Calculated properties

## Nb2C [Pnma], (201) surface
r2SCAN+rVV10 results
work function: 3.9 eV

## cubic VIr$_3$(111) slab [No. 221]
GGA-PBEsol results
work function: 5.5 eV

## tetragonal LaCoGe(001) slab [No. 129]
r²SCAN results
work function: 2.0 eV

## Zr3TaSi2 [Fmm2], (110) surface
r²SCAN results
work function: 3.4 eV